Calculated properties

HSE06 hybrid DFT gives a (010)-oriented surface of ScInAlN$_3$ in C2/c (4.7 Å thick) (remark: doubtful: it includes the strain energy of another functional's geometry) a surface energy per unit area of 2.54 J/m².